Simulation summary

Compound	Space group	Case	Theory	Average high-frequency dielectric constant	Direction-averaged n(0)	Birefringence Δn (n$_{e}$ − n$_{o}$)
Ga$_{2}$SSe$_{2}$	I4$_{1}$md, tetragonal	-	r²SCAN+D4	5.129	2.265	-0.044
NaBa4AgC2O10	I-42m	at 12 GPa	r²SCAN	3.675	1.917	-0.057